Crystal & Case & Functional & Remark & Apparent activation energy relative to the separated reactants [eV] & Surface reaction barrier starting from the adsorbed state [eV] \\
\hline
a-SiO2 (4.1 OH/nm²) & reaction [C4H10O2Si]H* + MoCl5 → [C4H10O2Si]MoCl4* + HCl at a full inhibitor layer of butyltrihydroxysilane (bound by Si(nBu)(OH)3 + H* → SiC4H11O2* + H2O; 2.8 per nm²), cell footprint 1.45 nm² & rev-vdW-DF2//r²SCAN+rVV10 & not checked against measurements; an unconfirmed saddle; one patch of a glass that a learned potential made; the slab has a lower form & 0.04 & 0.95 \\